DFT results

Calculations on the Rb2S(110)/Cu3TaS4(110) heterojunction, fit 2 with r²SCAN+rVV10 with HSE06 band edges yield a VBM of Rb2S relative to Cu3TaS4 of 0.362 eV and a CBM of Rb2S relative to Cu3TaS4 of 0.475 eV.